1. YAlO3 (yttrium orthoaluminate) in R32, no. 155: PBE static dielectric constant 18.9 [measured: YAlO3 (Pnma): static permittivity 16 (298 K)]
2. fergusonite lanthanum niobate (010), 5.7 Å film: HSE06@PBE (remark: doubtful) electron affinity 1.24 eV